Calculations on Ba2CaSnSe2S2 (P2/m) with HSE (remark: doubtful: it includes the strain energy of another functional's geometry) yield a mixing enthalpy with respect to P2/m Ba2CaSnSe4 and P2/m Ba2CaSnS4 of 17.06 meV/atom.